Li₄Ho₃TmS₈ in R-3m, #166; r²SCAN; average QTAIM atomic volume of Li: 3.9 Å3; average QTAIM atomic volume of Ho: 14.8 Å3; average QTAIM atomic volume of Tm: 14.1 Å3; average QTAIM atomic volume of S: 30.8 Å3